{"compound": "As4Ba3Li4", "space_group": "Immm", "method": "HSE06 hybrid DFT", "calculated minimum direct energy gap [eV]": 0.67}
{"compound": "BeSe3Si", "space_group": "Cmc2_1", "system": "spin-unpolarized", "method": "r²SCAN+rVV10", "calculated minimum direct energy gap [eV]": 1.32}
{"compound": "La3Au3BiSb3", "space_group": "C2", "method": "HSE06 hybrid DFT", "calculated minimum direct energy gap [eV]": 1.01, "density [g/cm^3]": 9.85, "E_hull (compound itself excluded from the hull) [meV atom⁻¹]": 1}
{"compound": "Cl2Cs4F8Mg3", "space_group": "Cmce", "method": "HSE06 hybrid DFT", "calculated minimum direct energy gap [eV]": 6.97, "calculated band-gap energy (incl. SOC) [eV]": 6.96}
{"compound": "Mg3BN3", "space_group": "P63/mmc", "method": "HSE06 hybrid DFT", "calculated minimum direct energy gap [eV]": 2.53}
{"compound": "Ga4PSb3", "space_group": "I-42m", "method": "HSE06 hybrid DFT", "calculated minimum direct energy gap [eV]": 1.05}
{"compound": "K2N4O3", "space_group": "Pmc2_1", "method": "HSE06 hybrid DFT", "calculated minimum direct energy gap [eV]": 3.43}
{"compound": "CdK2Se2SiTe2", "space_group": "Fmm2", "method": "HSE06 hybrid DFT", "calculated minimum direct energy gap [eV]": 2.45, "calculated band-gap energy (incl. SOC) [eV]": 2.33, "density [g/cm^3]": 4.19, "E_hull (compound itself excluded from the hull) [meV atom⁻¹]": 37}
{"compound": "Cs2TlCuVTe4", "space_group": "P212121", "method": "HSE06 hybrid DFT", "calculated minimum direct energy gap [eV]": 1.41, "calculated band-gap energy (incl. SOC) [eV]": 1.33}
{"compound": "O4SeSi", "space_group": "Pna2_1", "method": "HSE06 hybrid DFT", "calculated minimum direct energy gap [eV]": 5.85}
{"compound": "HfSnO4", "space_group": "P2/c", "method": "HSE06 hybrid DFT", "calculated minimum direct energy gap [eV]": 5.25, "calculated band-gap energy (incl. SOC) [eV]": 5.21}
{"compound": "Fe3O6Ru", "space_group": "R3", "method": "HSE06 hybrid DFT", "calculated minimum direct energy gap [eV]": 1.58}
{"compound": "KO2Sm", "space_group": "P6_3/mmc", "method": "HSE06 hybrid DFT", "remark": "4f levels left out", "calculated minimum direct energy gap [eV]": 5.48}
{"compound": "O9SnSr2Ti3", "space_group": "Pm", "method": "r2SCAN meta-GGA", "calculated minimum direct energy gap [eV]": 1.69}
{"compound": "rock-salt RaSe", "space_group": "Fm-3m", "method": "HSE06 hybrid DFT", "calculated minimum direct energy gap [eV]": 3.16}
{"compound": "K4Zn2Sn12Ge9", "space_group": "P42/mmc", "method": "HSE06 hybrid DFT", "calculated minimum direct energy gap [eV]": 0.78}